DFT results

Task: estimate the optB86b-vdW on r²SCAN geometries result for Mo in solid solution in rhodium aluminide (RhAl) in Pm-3m (rich limits from the elemental reference phases or the onset of spontaneous vacancy formation, neglecting secondary compound phases) (remark: the same calculation in r2SCAN missed its lab check).
Answer: equilibrium activation energy of diffusion by Rh vacancies, from its most stable site (Rh-rich) 5.50 eV, equilibrium activation energy of diffusion by Al vacancies, from its most stable site (Rh-rich) 2.85 eV, equilibrium activation energy of diffusion by Rh vacancies, from its most stable site (Al-rich) 3.40 eV and equilibrium activation energy of diffusion by Al vacancies, from its most stable site (Al-rich) 7.68 eV